Simulation summary

Task: estimate the r²SCAN result for Ir on Al's site in InAl3P4 (P-43m) (an ordered alloy) (remark: this charge state isn't settled).
Answer: minimum Ir–P interatomic distance in charge state 0 2.31 Å, off-center displacement of Ir (charge state 0) 0.07 Å, minimum Ir–P interatomic distance in charge state -1 2.32 Å, off-center displacement of Ir (charge state -1) 0.11 Å, minimum Ir–P interatomic distance in charge state -2 2.32 Å and off-center displacement of Ir (charge state -2) 0.09 Å